PdIBr in Pmn21 | HSE06+D3 | calculated least direct gap: 2.09 eV | density: 5.86 g/cm³ | energy above competing phases: 30 meV/atom
Hg3AsS4Cl in P63mc | DFT-HSE06 | calculated least direct gap: 2.72 eV
CaIn2P2 in P-3m1 | DFT-HSE06 | calculated least direct gap: 1.75 eV
Hg2SCN in C2/m | DFT-HSE06 | calculated least direct gap: 1.70 eV
KBa4Nb3S12 in P-1 | DFT-r2SCAN | calculated least direct gap: 2.70 eV
silver cyanide in R3m | DFT-HSE06 | calculated least direct gap: 4.92 eV
K2AuBi in Cmcm | DFT-HSE06 | calculated least direct gap: 1.58 eV
Li6Zr4S11 in P-1 | DFT-HSE06 | calculated least direct gap: 2.17 eV